DFT results

CaZn2GaAl in Imm2, #44 by HSE12+SOC → calculated E_g 0.00 eV
TaSiP in P4/nmm, #129, at the lattice parameters of TaSiAs by GGA-PBEsol → 300 K lattice-scattering resistivity in the basal plane 45.53 μΩ cm, phonon resistivity ρ_ph parallel to c at T = 300 K 55.49 μΩ cm, e-ph coupling constant 0.303, electron mean free path at 300 K 6.668 nm
antiperovskite Rb3OBr by GGA-PBEsol → calculated E_g 0.38 eV
RbCsMgBrCl3 in I4mm, #107, biaxially strained by +2% in the (001) plane by PBEsol+D3(BJ)+SOC (remark: without LO-TO splitting) → highest Γ-point phonon frequency 280 cm⁻¹
Si4C3Ge in I-42m, #121 by HSE → calculated E_g 0.80 eV
Au6LiAg in Cmmm, #65 by PET-OMat-S (machine-learned potential) → polycrystalline shear wave velocity 1.223 km s⁻¹, Debye temperature from elastic constants 159.0 K
SrPbTeO6 in P312, #149, [0001]–[11-20] shear strain: +4.5% by r2SCAN0 → calculated lowest direct band-gap energy E_dir 4.465 eV
CaLaRhPt in Amm2, #38 by MACE-MPA-0 (machine-learned potential) → mean atomic volume 23.7 Å³/atom